Task: estimate the EAM (force field) result for hcp Au (+1% uniaxial strain parallel to [11-20]).
Answer: energy relative to the unstrained structure 0.450 meV per atom and uniaxial stress σ (positive in tension) 0.828 GPa

Q: What does non-SCC DFTB (tight binding) give for Si5C3 in R3m (+1% uniaxial strain along [0001]) (remark: doubtful: it relaxed to a cell whose proportions differ from the given one's by over 8%)?
A: The energy relative to the unstrained structure is 1.613 meV per atom and the uniaxial stress σ (positive in tension) is 3.451 GPa.

Q: What does PET-OMAD-S (machine-learned potential) give for GeSi7 in P-4m2 (-1.5% uniaxial strain along [001])?
A: The energy relative to the unstrained structure is 1.298 meV per atom and the uniaxial stress σ (positive in tension) is -1.340 GPa.

Task: estimate the r2SCAN result for ordered Mg0.5Zn0.5O in No. 141 (-1.6% uniaxial strain parallel to [001]).
Answer: energy relative to the unstrained structure 1.555 meV per atom and uniaxial stress σ (positive in tension) -3.200 GPa

Q: What does MACE-MPA-0 (machine-learned potential) give for Nb3TaAs2P2 in No. 8 (-1.2% biaxial strain parallel to (001))?
A: The energy relative to the unstrained structure is 5.292 meV per atom and the average of the two in-plane principal stresses (tension taken as positive) is -4.347 GPa.

Task: estimate the MACE-MPA-0 (machine-learned potential) result for Mn3VNb2 in No. 123 ((110) in-plane biaxial strain of +3%, no out-of-plane cell relaxation).
Answer: energy relative to the unstrained structure 34.97 meV per atom and average of the two in-plane principal stresses (tension taken as positive) 12.27 GPa

Q: What does r2SCAN give for Al2NP in No. 31 (-1.5% biaxial strain parallel to (001))?
A: The energy relative to the unstrained structure is 6.843 meV per atom and the average of the two in-plane principal stresses (tension taken as positive) is -5.032 GPa.

Q: What does r2SCAN give for HgCdSeTe in No. 6 (under uniaxial strain of +1.6% in the [001] direction, other dimensions fixed)?
A: The energy relative to the unstrained structure is 1.713 meV per atom and the uniaxial stress σ (positive in tension) is 1.053 GPa.

Task: estimate the PET-OMat-S (machine-learned potential) result for Al3Ga5Sb4As4 in No. 38 (-3% uniaxial strain parallel to [100]).
Answer: energy relative to the unstrained structure 6.806 meV per atom and uniaxial stress σ (positive in tension) -2.768 GPa

Task: estimate the SevenNet-l3i5 (machine-learned potential) result for Al2BP3 in No. 156 ((0001) in-plane biaxial strain of -1.5%, no out-of-plane cell relaxation).
Answer: energy relative to the unstrained structure 3.981 meV per atom and average of the two in-plane principal stresses (tension taken as positive) -2.564 GPa

Task: estimate the r2SCAN+D3(BJ)-ATM result for KLaTi2O6 in C2/m (+2% uniaxial strain along [010]).
Answer: energy relative to the unstrained structure 3.221 meV per atom and uniaxial stress σ (positive in tension) 3.071 GPa

Q: What does optB88-vdW give for TiNBr in R-3m (-1% uniaxial strain along [11-20])?
A: The energy relative to the unstrained structure is 0.672 meV per atom and the uniaxial stress σ (positive in tension) is -1.355 GPa.